First-principles data

Compound, Space group, Case, Method, Electron effective mass m* [m_0]
Mg3Cd3S4Se2, P3m1, +3% biaxial strain parallel to (0001), r2SCAN, 0.21
Ca2PbBr6, P-31m, -, r2SCAN+D3(BJ), 1.41
InAlB2P4, I-42m, -, LAK, 0.52
Al2IBr, C2/m, on the lattice of Ga2IBr, vdW-DF-C09, 0.58
wurtzite MgTe, -, uniaxial strain ε = -4.5% along [11-20], PBEsol, 0.17
CsMg3ZnPAs2, Pmm2, -1.5% biaxial strain parallel to (010), HSE06, 0.32
Rb2AgRhCl6, Fm-3m, -, SCAN, 0.44
delafossite AgAlO2, R-3m, uniaxial strain ε = -1.5% along [11-20], r2SCAN, 0.52